First-principles data

Task: estimate the MS1 result for the neutral V_{In} defect in Ba5InSi2 (I4/mcm, #140) (32-atom host supercell).
Answer: density of states within about 0.4 eV of the Fermi level 0.697 states/eV per atom

Q: What does DFT (PBEsol) give for the Si_{Ge} defect in BaMg2Zn2Ge2 (R-3m, #166) (substitution level 1/8) (remark: doubtful)?
A: The density of states within about 0.4 eV of the Fermi level is 0.266 states/eV per atom.

Task: estimate the DFT-LDA result for NbS (P-6m2, #187).
Answer: density of states within about 0.4 eV of the Fermi level 0.582 states/eV per atom

Q: What does r2SCAN+rVV10 give for Y6CoCu5 (C2/m, #12)?
A: The density of states within about 0.4 eV of the Fermi level is 0.652 states/eV per atom.

Q: What does DFT-LDA give for a neutral Pd-on-Zn antisite in ScPdAuZn (F-43m) (32-atom cell)?
A: The density of states within about 0.4 eV of the Fermi level is 0.495 states/eV per atom.

Task: estimate the HISS result for the In_{Al} defect in ScAl2Si (P4/mmm, #123) (substitution level 1/16).
Answer: density of states within about 0.4 eV of the Fermi level 0.307 states/eV per atom

Task: estimate the DFT (PBEsol) result for the Cu_{Co} defect (next to 2 Co, 2 Fe, 6 Ni and 2 Pt) in FeCo3PtNi3 (P2/m, #10) (substitution level 1/12).
Answer: density of states within about 0.4 eV of the Fermi level 1.084 states/eV per atom, spin polarisation near the Fermi level -53.30 %, net spin moment of the cell 38.48 μB and largest spin moment on one atom 2.759 μB

Task: estimate the r2SCAN+SOC result for the Zn_{Ga} defect (4-fold site) in Sr2Pt4Ga3Si (C222, #21) (substitution level 1/9).
Answer: density of states within about 0.4 eV of the Fermi level 0.411 states/eV per atom

Task: estimate the r2SCAN+rVV10 result for the neutral Al_{Cu} defect in CoCu2Al4 (R-3m, #166) (28-atom host supercell).
Answer: density of states within about 0.4 eV of the Fermi level 0.388 states/eV per atom, spin polarisation near the Fermi level -24.00 %, net spin moment of the cell 3.58 μB and largest spin moment on one atom 1.046 μB

Task: estimate the r2SCAN+SOC result for Sr2Mg4Sn3Bi (P-4m2, #115).
Answer: density of states within about 0.4 eV of the Fermi level 0.146 states/eV per atom

Q: What does DFT (PBEsol) give for Ca3Pd2Au7 (C2/m) (remark: doubtful: it relaxed to a cell whose proportions differ from the given one's by over 8%)?
A: The density of states within about 0.4 eV of the Fermi level is 0.369 states/eV per atom, the shear modulus (Hill average) is 39.03 GPa, the Young's modulus (Hill average) is 104.9 GPa, the elastic constant C11 is 177.4 GPa, the elastic constant C12 is 87.65 GPa and the elastic constant C13 is 77.05 GPa.

Task: estimate the DFT (PBEsol) result for Sb substituting for As (site 6 of 8) in InAl3B4As8 (Cm) (1 in 24) (remark: doubtful: it relaxed to a cell whose proportions differ from the given one's by over 8%).
Answer: density of states within about 0.4 eV of the Fermi level 0.104 states/eV per atom